{"compound": "Br₃CsK₂", "space_group": "P3̄m1", "method": "rev-vdW-DF2", "lowest Γ-point phonon frequency excluding acoustic modes (imaginary reported as negative) [cm-1]": 48.59}
{"compound": "Cd5HgS5Se", "space_group": "P3m1", "method": "PET-MAD-S 1.6 (machine-learned potential)", "formation energy [eV/atom]": -0.73}
{"compound": "CLaNi₂P", "space_group": "Cmcm", "method": "PET-MAD-S 1.6 (machine-learned potential)", "cell volume per atom [Å³ per atom]": 14.1}
{"compound": "As₂Ga₃In₂Sb₃", "space_group": "R3m", "system": "biaxially strained by +0.5% in the (101̄0) plane", "method": "r2SCAN meta-GGA", "cell volume per atom [Å³ per atom]": 29.0}
{"compound": "ilmenite-type CaO₃Pb", "method": "r2SCAN meta-GGA", "remark": "doubtful", "hole conductivity effective mass (directional harmonic mean) [m0]": 2.695}
{"compound": "Ba₃O₇Sn₂", "space_group": "Cmmm", "system": "biaxially strained by +2% in the (001) plane", "method": "r²SCAN+D3(BJ)", "computed energy band gap [eV]": 2.41}
{"compound": "Mo₅Sc", "space_group": "C2/m", "system": "ε_biax = +1.5% in the (001) plane, all other strains zero", "method": "HSEsol", "computed energy band gap [eV]": 0.00}
{"compound": "2H-CuO₂Sc", "system": "-2% [0001] uniaxial strain", "method": "r2SCAN meta-GGA", "remark": "without LO-TO splitting", "ω_max(Γ) [cm-1]": 776}